r2SCAN meta-GGA gives tetragonal Ca8Zn3Ag in P422 (remark: doubtful: the cell and its end members may not have kept one structure) a mixing energy relative to Ca2Ag and Ca2Zn in the I4/mcm structure of 1.275 meV per atom.